Simulation summary

[r2SCAN+D3(BJ)-ATM] B3AsPSb (Cm) (remark: doubtful: it includes the strain energy of another functional's geometry): energy of mixing from B3As2Sb and B3P2Sb in the Imm2 structure = 3.160 meV/atom